Computed values

Calculations on KAgCl2 (space group P-3m1) with PW91 yield a calculated minimum vertical band gap of 2.840 eV.
Calculations on MgCdTe₂ (space group P3m1) with HSE06@PBE yield a calculated minimum vertical band gap of 2.081 eV.